## sinoite (disilicon dinitride oxide), Mo<sub>Si</sub> center, substituted fraction x = 1/24
DFT (r2SCAN) results
total spin moment per cell: 2 μ_B

## In7GaAsSb7 (P1), neutral In vacancy (site 5 of 7), 48-atom cell
PBEsol0 results
remark: doubtful
total spin moment per cell: 0.000 μ_B
highest spin magnetic moment among all atomic sites: 0.027 μ_B

## rubidium lithium iodide Rb<sub>3</sub>Li<sub>2</sub>I<sub>5</sub> (Immm), Se<sub>I</sub> center (4-fold site), substituted fraction x = 1/25
vdW-DF-C09 results
total spin moment per cell: 1 μ_B
highest spin magnetic moment among all atomic sites: 0.550 μ_B

## rubidium manganese selenide RbMnSe<sub>2</sub> (I-4m2), neutral v<sub>Rb</sub> center, cell size N<sub>atoms</sub> = 36
hybrid DFT (HSE06) results
total spin moment per cell: 35 μ_B
highest spin magnetic moment among all atomic sites: 4.189 μ_B

## RbKAuBi (Ama2), Te substituting for Bi, 1 in 8
DFT (r2SCAN) results
remark: doubtful
total spin moment per cell: 0.499 μ_B
highest spin magnetic moment among all atomic sites: 0.040 μ_B

## CuCr4AlSe8 (F-43m), I substituting for Se (next to 3 Cr and 1 Cu), 12.5% I
DFT-PBEsol results
remark: doubtful: the moment doesn't fit the electron count, so bands are partly filled on this k-mesh
total spin moment per cell: 12.53 μ_B
highest spin magnetic moment among all atomic sites: 3.044 μ_B

## scandium zinc vanadium oxide Sc<sub>2</sub>ZnVO<sub>6</sub> (P1), neutral Va<sub>Sc</sub> center (site 2 of 2), cell size N<sub>atoms</sub> = 30
DFT-PBEsol results
total spin moment per cell: 0.000 μ_B
highest spin magnetic moment among all atomic sites: 0.000 μ_B

## open-framework Si (Si24) (Cmcm), W substituting for Si (site 2 of 3), 1 in 36
DFT (r2SCAN) results
total spin moment per cell: 2 μ_B
highest spin magnetic moment among all atomic sites: 1.187 μ_B

## phosphorus pentasulfide (C2/c), Si<sub>P</sub> center, substituted fraction x = 1/8
DFT (LDA) results
total spin moment per cell: 0.995 μ_B
highest spin magnetic moment among all atomic sites: 0.533 μ_B

## indium aluminum arsenide In<sub>5</sub>AlAs<sub>6</sub> (Pm), neutral v<sub>As</sub> center (site 3 of 6), cell size N<sub>atoms</sub> = 24
DFT-PBEsol results
remark: doubtful
total spin moment per cell: 0.000 μ_B
highest spin magnetic moment among all atomic sites: 0.000 μ_B

## NaCaIrH6 (F-43m), neutral H vacancy, 72-atom cell
r2SCAN+D3(BJ) results
total spin moment per cell: 1 μ_B
highest spin magnetic moment among all atomic sites: 0.125 μ_B

## cubic aluminum arsenide, Cu<sub>Al</sub> center, substituted fraction x = 1/16
DFT (LDA) results
remark: doubtful: the moment doesn't fit the electron count, so bands are partly filled on this k-mesh
total spin moment per cell: 0.872 μ_B
highest spin magnetic moment among all atomic sites: 0.155 μ_B

## sodium barium arsenide Na<sub>4</sub>BaAs<sub>2</sub> (R-3m), neutral Ba<sub>Na</sub> center (11-fold site), cell size N<sub>atoms</sub> = 28
r2SCAN+D3(BJ) results
remark: doubtful: the moment doesn't fit the electron count, so bands are partly filled on this k-mesh
total spin moment per cell: 0.778 μ_B
highest spin magnetic moment among all atomic sites: 0.051 μ_B

## tetragonal LiCaUF8 (I-4, no. 82), W on the U site (WU), on 1 of 4 sublattice sites
DFT-PBEsol results
remark: doubtful
total spin moment per cell: 4 μ_B

## hexagonal lithium antimonide, neutral v<sub>Li</sub> center (11-fold site), 24-atom supercell at +2.4% (0001) epitaxial strain
PBEsol+D3(BJ) results
remark: doubtful
total spin moment per cell: 0.000 μ_B
highest spin magnetic moment among all atomic sites: 0.000 μ_B

## Sn<sub>3</sub>TiS<sub>6</sub>Se<sub>2</sub> (P-3m1), neutral v<sub>S</sub> center (site 3 of 3), cell size N<sub>atoms</sub> = 36
DFT (r2SCAN) results
total spin moment per cell: 1.911 μ_B
highest spin magnetic moment among all atomic sites: 0.535 μ_B

## FeSi-type cobalt monosilicide, Ti<sub>Co</sub> center, substituted fraction x = 1/16
LAK results
remark: doubtful: the moment doesn't fit the electron count, so bands are partly filled on this k-mesh
total spin moment per cell: 4.446 μ_B
highest spin magnetic moment among all atomic sites: 0.754 μ_B

## silica (P6<sub>3</sub>22), Re<sub>Si</sub> center, 8.33% Re doping
DFT (r2SCAN) results
total spin moment per cell: 1 μ_B

## K2CdPbO4 (P2/m), neutral Pb vacancy, 32-atom cell
r2SCAN+rVV10 results
total spin moment per cell: 4 μ_B
highest spin magnetic moment among all atomic sites: 0.672 μ_B

## calcium iridium oxide Ca<sub>4</sub>IrO<sub>6</sub> (R-3c), P<sub>O</sub> center, 8.33% P doping
BLYP results
total spin moment per cell: 0.968 μ_B
highest spin magnetic moment among all atomic sites: 0.251 μ_B

## indium gallium phosphide In<sub>2</sub>GaP<sub>3</sub> (Pmn2<sub>1</sub>), neutral Ga<sub>P</sub> center (next to 4 In), cell size N<sub>atoms</sub> = 24
DFT-PBEsol results
remark: doubtful
total spin moment per cell: 0.207 μ_B
highest spin magnetic moment among all atomic sites: 0.028 μ_B

## magnesium gallium aluminum oxide MgGaAlO<sub>4</sub> (C2/m), neutral v<sub>Al</sub> center, cell size N<sub>atoms</sub> = 42
PBEsol+SOC results
total spin moment per cell: 2.998 μ_B
highest spin magnetic moment among all atomic sites: 0.513 μ_B
magnitude of the largest atomic orbital magnetic moment: 0.004 μ_B

## In<sub>4</sub>S<sub>3</sub>Se<sub>3</sub> (Cm), neutral v<sub>In</sub> center (site 1 of 4), cell size N<sub>atoms</sub> = 30
DFT-PBEsol results
total spin moment per cell: 1 μ_B
highest spin magnetic moment among all atomic sites: 0.331 μ_B

## NaLa2RuO6 (P21/c), Re substituting for Ru, 1 in 4
DFT-PBEsol results
remark: not the ground state
total spin moment per cell: 7 μ_B
highest spin magnetic moment among all atomic sites: 1.393 μ_B